Simulation summary

When YRh2B2C(1 0 0) in I4/mmm (9.4 Å thick film) is calculated with HISS+SOC, the average DOS within approximately ±0.2 eV of the Fermi level is 0.173 states/eV per atom.
We ran r2SCAN on PtPd4Cu4(0 0 1) in I4/mmm (5.6 Å thick film) and found that its average DOS within approximately ±0.2 eV of the Fermi level is 0.756 states/eV per atom.
When Sc2RuSn(1 1 0) in P4/mmm (9.1 Å thick film) is calculated with vdW-DF-cx (remark: doubtful), the average DOS within approximately ±0.2 eV of the Fermi level is 0.859 states/eV per atom.
We ran rVV10 on an atomically thin sheet of SnMoSe4 in Cm (thickness 1 layer) and found that its average DOS within approximately ±0.2 eV of the Fermi level is 0.411 states/eV per atom.
When L21 ScPt2In(1 1 0) (4.6 Å thick film) is calculated with vdW-DF3-opt1 (remark: doubtful), the average DOS within approximately ±0.2 eV of the Fermi level is 0.554 states/eV per atom.
We ran r2SCAN on the (100) surface of NiTi in P21/m (11.3 Å film) and found that its average DOS within approximately ±0.2 eV of the Fermi level is 0.723 states/eV per atom.
We ran MS-PBEl on a (110) surface slab of TiRu2Ni3Al4 (~8 Å thick, outermost Al replaced by Pt) and found that its average DOS within approximately ±0.2 eV of the Fermi level is 0.755 states/eV per atom.
When NbW2(1 0 0) in Cmmm (9.6 Å thick film) is calculated with HSE06, the average DOS within approximately ±0.2 eV of the Fermi level is 0.683 states/eV per atom.
We ran optB88-vdW on a (110) surface slab of RuIr8 (thickness ≈ 12 Å, indexed as {100} in the underlying cubic cell) and found that its average DOS within approximately ±0.2 eV of the Fermi level is 0.987 states/eV per atom.
When the (0001) surface of Ti6Bi2N in P-3m1 (9.6 Å film) is calculated with r2SCAN+rVV10+SOC, the average DOS within approximately ±0.2 eV of the Fermi level is 1.151 states/eV per atom.
When V5Cr4Zn in P4/mmm is calculated with r2SCAN+rVV10, the average DOS within approximately ±0.2 eV of the Fermi level is 0.832 states/eV per atom.
We ran r2SCAN on Nb4VMn5(1 1 0) in P4/mmm (8.5 Å thick film) (remark: doubtful) and found that its average DOS within approximately ±0.2 eV of the Fermi level is 0.682 states/eV per atom, its spin polarization P close to the Fermi level is -5.73 % and its highest spin moment of any atom is 3.162 μ_B.
We ran HISS on Mn2Fe5Al in I4/mmm (remark: doubtful: the run may have ended in a false, metastable or unconverged electronic or spin state) and found that its average DOS within approximately ±0.2 eV of the Fermi level is 0.332 states/eV per atom, its spin polarization P close to the Fermi level is -46.39 % and its highest spin moment of any atom is 2.943 μ_B.
We ran LDA on a (001) surface slab of Sc5Si2Te2 (slab thickness of about 11 Å, surface indexed in the ordered cell) and found that its average DOS within approximately ±0.2 eV of the Fermi level is 1.037 states/eV per atom.
When Ta3NbMo2(1 1 0) in P4/mmm (4.5 Å thick film) is calculated with SG4, the average DOS within approximately ±0.2 eV of the Fermi level is 1.302 states/eV per atom.
When TiVRuSn(1 1 0) in F-43m (11.1 Å thick film) is calculated with HSE12s, the average DOS within approximately ±0.2 eV of the Fermi level is 0.116 states/eV per atom, the spin polarization P close to the Fermi level is 95.50 % and the highest spin moment of any atom is 2.758 μ_B.